Crystal; Case; Theory; Entropy minus the summed entropies of the isolated reactants, all at 1 bar and 298 K [J/(mol K)]; Σq_Hirshfeld (atoms of reactant 1) [e]
encounter complex in the gas-phase protolytic reaction of ZrCl₂F₂ with HF yielding ZrClF₃ and HCl; singlet spin state; ωB97X-D3(BJ); -118.5; -0.13
reactant complex (RC) for the insertion reaction SiCl(CH₃)₃ + SiHCl → CH₃Si(CH₃)₂SiHCl₂ in the gas phase; singlet spin state; ωB97X-D3(BJ); -148.4; 0.22
product complex of the gas-phase ligand exchange Ru(C2H5)Cp(CO)2 + BCl3 → RuCpCl(CO)2 + BCl2CH2CH3; singlet spin state; ωB97X-D3(BJ); -171.3; 0.35
intermediate on the gas-phase ligand-exchange pathway TaBr₅ + Al(N(CH₃)₂)3 -> Ta(N(CH₃)₂)Br₄ + Al(N(CH₃)₂)2Br; singlet, with both the reactant and the product bonds; ωB97X-D3(BJ); -201.7; 0.07